First-principles data

DFT-r2SCAN predicts that ZrTiN2 in P-6m2, hexagonal (initial symmetry P3m1) has a ρ_calc of 6.412 g/cm³, a mean distance to the closest neighbouring atom of 2.194 angstrom, a lattice parameter a of 3.069 angstrom, a unit cell dimension c of 5.305 angstrom and a minimum Ti–neighbor distance d_min of 2.175 angstrom.

DFT-PBEsol predicts that PbS2O5 in P21/c, monoclinic has a ρ_calc of 4.927 g/cm³, a mean distance to the closest neighbouring atom of 1.660 angstrom, a lattice parameter a of 4.495 angstrom, a unit-cell edge length b of 9.272 angstrom, a unit cell dimension c of 12.02 angstrom and an interaxial angle β in the conventional cell of 109.0 degrees.